Calculated properties

Calculations on a neutral Pt-on-Hf antisite (Pt_{Hf}) in PtV3Hf2 [R-3m] (24-atom supercell, elemental reference states) with rev-vdW-DF2 (remark: doubtful: it includes the strain energy of another functional's geometry) yield a defect formation energy of 0.39 eV.
Calculations on an isolated sheet of Pt2SnSe6 with r2SCAN-L yield an electron affinity of 4.21 eV.
With PBEsol, we obtain for Ga6PAs5 [Pmm2] a theoretical widest gap near the Fermi level of 0.604 eV and a theoretical gap between filled and empty levels of 0.604 eV.
With MACE-MPA-0 (machine-learned potential), we obtain for the (010) surface of barium metaniobate [C2/m] (7.8 Å thick film) a surface energy of 0.56 J/m².
Calculations on neutral interstitial O (O_{i}) in Al3Ga2In3P8 [Pm] (32-site supercell) with DD-r2SCANH yield a theoretical widest gap near the Fermi level of 2.046 eV and a theoretical gap between filled and empty levels of 2.046 eV.
With PBEsol, we obtain for AgNi2Sc [P4/mmm] a density of states within about 0.4 eV of the Fermi level of 0.423 states/eV per atom, a shear modulus (Hill average) of 63.76 GPa, a Young's modulus (Hill average) of 167.1 GPa, an elastic constant C11 of 222.2 GPa, an elastic constant C12 of 93.20 GPa and an elastic constant C13 of 120.6 GPa.
Calculations on the (101) surface of Al4Si [I4/m] (13.5 Å thick film) with r2SCAN yield a work function of 4.23 eV.
Calculations on the (100) surface of GaPtMg2Sr [I4mm] (8.7 Å thick film) with rev-vdW-DF2 yield a density of states within about 0.2 eV of the Fermi level of 0.563 states/eV per atom.
With HISS, we obtain for the (010) surface of RbTlCdSe2 [C2/m] (6.6 Å film) a theoretical smallest direct gap of 2.585 eV.
Calculations on the (11-20) surface of Ba3SrPt3 [R-3] (9.3 Å film) with HSE06 yield a theoretical band gap of 0.00 eV.
With HSE06+D3, we obtain for Bi6SeS5Te3 [Cm] a volume of 29.1 Å³ per atom.
With PBEsol, we obtain for the (110) surface of Y2SbTe [P4/mmm] (18.3 Å thick film) a surface energy of 0.54 J/m².
With HSE06+D3(BJ), we obtain for Sn2NbS6 [C2/m] an energy of formation of -0.75 eV per atom.
Calculations on the (110) surface of ZnCa2O3 [Cmc21] (11.2 Å thick film) with LDA (remark: doubtful: it includes the strain energy of another functional's geometry) yield a surface energy of 1.40 J/m².
With PBEsol, we obtain for Zr substituting for Ba in cubic BaFeO3 [Pm-3m] (1 in 8) a density of states within about 0.4 eV of the Fermi level of 0.299 states/eV per atom, a net spin moment of the cell of 27.35 μB and a largest spin moment on one atom of 2.789 μB.
Calculations on substitutional Ga on the Sn site (Ga_{Sn}) in Sn2Zn3Au2 [P63/mmc] (1 in every 12 substituted) with r2SCAN yield a substitution energy of -0.28 eV.